{"formula": "BaSrCaRuO6", "sg": "F-43m, cubic", "xc": "LDA (VWN)", "remark": "not the ground state; doubtful: it includes the strain energy of another functional's geometry", "ΔH_mix relative to Ba2CaRuO6 (Fm-3m) and Sr2CaRuO6 (Fm-3m) [meV per atom]": 2.833}